PdSrSi<sub>3</sub> (space group I4mm, #107) / r²SCAN+SOC / D(E) averaged from about 0.2 eV below to about 0.2 eV above E<sub>F</sub>: 0.316 states/eV per atom
AlB<sub>2</sub>N<sub>3</sub> (space group Imm2, #44), (010) in-plane biaxial strain of +2%, no out-of-plane cell relaxation / DFT (PBEsol) / total energy per atom referenced to zero strain: 12.53 meV/atom / average in-plane stress (tensile positive): 13.46 GPa